Crystal  System  Theory  Remark  Result
addition of one C2H3O2⁻ ligand to [Cu(C2H3O2)(H2O)5]⁺ in water to form neutral [Cu(C2H3O2)2(H2O)3] with loss of 2 H2O  ligand, in any protonation state: acetate  PBE0-D3(BJ)/SMD//B3LYP-D4 with 12 explicit outer waters  the same calculation in ωB97M-V/SMD missed its lab check; the method's mean absolute error on like measurements is 2.2 log units  log10 K_assoc at T = 25 °C 2.9
the aqueous equilibrium [Al(H2O)6]³⁺ + C6H5O3⁻ ⇌ [Al(C6H5O3)(H2O)4]²⁺ + 2 H2O  ligand, in any protonation state: maltolate  PBE0-D3(BJ)/SMD//B3LYP-D4 with 12 explicit outer waters  the same calculation in ωB97M-V/SMD missed its lab check; the method's mean absolute error on like measurements is 2.2 log units  log10 K_assoc at T = 25 °C 13.4
complexation equilibrium [Ni(H2O)6]²⁺ + Br⁻ ⇌ [NiBr(H2O)5]⁺ + H2O in water  -  LC-ωPBE-D3(BJ)/SMD//B3LYP-D4 with no outer waters  the same calculation in ωB97M-V/SMD missed its lab check; the method's mean absolute error on like measurements is 8.8 log units  log10 K_assoc at T = 25 °C 7.5
solution-phase equilibrium C2O4²⁻ + [Cd(H2O)7]²⁺ ⇌ [Cd(C2O4)(H2O)4]⁰ + 3 H2O (solvent: water)  ligand, in any protonation state: oxalate  ωB97M-V/SMD//B3LYP-D4 with no outer waters  this method missed its lab check; the method's mean absolute error on like measurements is 8.1 log units  log10 K_assoc at T = 25 °C 12.2; standard Gibbs free energy of reaction at 25 °C -69.5 kJ mol⁻¹
the aqueous equilibrium [MnF3(H2O)3]⁻ + F⁻ ⇌ [MnF4]²⁻ + 3 H2O  -  PBE0-D3(BJ)/SMD//B3LYP-D4 with no outer waters  the same calculation in ωB97M-V/SMD missed its lab check; the method's mean absolute error on like measurements is 8.8 log units  log10 K_assoc at T = 25 °C 12.9
reaction of [Hg(NH3)2(H2O)2]²⁺ with NH3 in water to give [Hg(NH3)3(H2O)2]²⁺  -  PBE0-D3(BJ)/SMD//B3LYP-D4 with 12 explicit outer waters  the same calculation in ωB97M-V/SMD missed its lab check; the method's mean absolute error on like measurements is 2.2 log units  log10 K_assoc at T = 25 °C 2.6
[Cd(H2O)7]²⁺ + C2H3O2⁻ = [Cd(C2H3O2)(H2O)6]⁺ + H2O (aqueous)  ligand, in any protonation state: acetate  LC-ωPBE-D3(BJ)/SMD//B3LYP-D4 with no outer waters  the same calculation in ωB97M-V/SMD missed its lab check; the method's mean absolute error on like measurements is 8.8 log units  log10 K_assoc at T = 25 °C 4.4
reaction between neutral NH2OH and the [Ag(H2O)5]⁺ cation in water that yields [Ag(NH2OH)(H2O)3]⁺ and releases 2 H2O  ligand, in any protonation state: hydroxylamine  ωB97M-V/SMD//B3LYP-D4 with no outer waters  this method missed its lab check; the method's mean absolute error on like measurements is 8.1 log units; a structure keeps a stray imaginary mode  log10 K_assoc at T = 25 °C 4.7; standard Gibbs free energy of reaction at 25 °C -27.0 kJ mol⁻¹